DFT results

When a (110) film of Sr4Mg3Ag (~11 Å thick, indexed on the ordered crystal's axes, outermost Sr replaced by Ca) is calculated with hybrid DFT (HSE06), the average DOS within approximately ±0.2 eV of the Fermi level is 0.733 states/eV per atom.
When FeCo3Pd3 (space group Imm2) is calculated with PET-OMat-S (machine-learned potential) (remark: without LO-TO splitting), the ω_max(Γ) is 241 cm-1.
When ZrTaCo3Ni (space group R3m) is calculated with DFT (LDA) (remark: doubtful: the smearing may have much effect on the result), the magnetization M is 0.0 μB per atom.
We ran HSE12s on KCdBiCl6 (space group P312, trigonal) and found that its computed energy band gap is 5.0 eV.
When Pt substituting for Pd (site 2 of 4) in Pd9Cu2Bi (space group P4/mmm) (1 in 18) is calculated with DFT (r2SCAN), the average DOS within approximately ±0.4 eV of the Fermi level is 0.785 states/eV per atom.
When the (110) face of ordered In0.5Al0.5As0.5Sb0.5 (space group Pmn2_1, orthorhombic) (thickness t = 7.5 Å) is calculated with DFT (LDA) (remark: doubtful: it includes the strain energy of another functional's geometry), the γ_surf is 0.6 J/m².
When Fe2MnGeN (space group I4/mcm, tetragonal) is calculated with hybrid DFT (HSE06) (remark: not the ground state), the average DOS within approximately ±0.2 eV of the Fermi level is 0.208 states/eV per atom, the spin polarization near the Fermi level is -6.04 % and the largest local magnetic moment (spin contribution) is 3.076 Bohr magnetons.
We ran PET-OMat-S (machine-learned potential) on CaTiSb2 (space group R3m, rhombohedral) and found that its formation energy from the elements is -0.6 eV per atom.